Crystal	Symmetry	Case	Theory	Result
In2GeSiO7	Cm	Ti substituting for In, 1 in 6	r²SCAN	cell length a 6.706 Å; b lattice parameter 8.643 Å; unit-cell parameter c 4.800 Å; mean distance between the dopant and its 6 nearest neighbours 2.059 Å; change in average atomic volume -1.205 %
Mg2Au3Ag4	C2/m	neutral Au-on-Mg antisite, 36-atom cell	r²SCAN	density of states within about 0.4 eV of the Fermi energy 0.261 states/eV per atom
SrMgGe3	Cmcm	-	DFT-LDA	density of states within about 0.2 eV of the Fermi energy 0.331 states/eV per atom
TaCo3	I4/mmm	(100) surface, 3.6 Å film	PBEsol+DMFT	maximum dynamically screened moment of a d shell in the paramagnetic state 0.807 μ_B; largest instantaneous d-shell moment m_inst 1.576 μ_B; QP mass enhancement 2.170